| Compound | Space group | Theory | Calculated smallest direct gap [eV] |
|---|---|---|---|
| KTlS2 | P-6m2, #187 | HSE06 | 2.635 |